VWCN (P3m1), under uniaxial strain of -0.8% in the [11-20] direction | PET-OMat-S (machine-learned potential) | volume per atom 9.7 Å³/atom
ScGe (Cmcm) | r2SCAN+SOC | volume per atom 19.1 Å³/atom
MgZn2O3 (Cmc21) | PBEsol | formation enthalpy -1.87 eV atom⁻¹
Ti4MoWC4 (Pm), under biaxial strain of -0.75% in the (001) plane | mBEEF | density of states within about 0.2 eV of the Fermi energy 0.267 states/eV per atom